At the HSE06 ΔSCF on r2SCAN+rVV10 geometries level, a surface Zn atom (bonded to 3 O, and to Cl of the adsorbate; 1.3 Å below the adsorbate-free surface's top heavy atom; one of 2 alike) beside reacted TaCl5 (split into Cl4Ta (on O and Zn) and Cl (on Zn)) on hydroxylated wurtzite ZnO(0001), with 5.6 bridging OH per nm² (coverage 0.92 per nm²) (remark: its lab check passed, but had no case like this; the slab has an unscreened polarization field; the slab's own field lowers the top's lines by roughly 0.2 eV against the substrate's; its calibration, in a metal, may not carry over; other products may be lower) shows a binding energy E$_b$ of the zinc 2p3/2 level with respect to the vacuum level of the surface without adsorbates (calibrated to one measured line) of 1024.37 eV.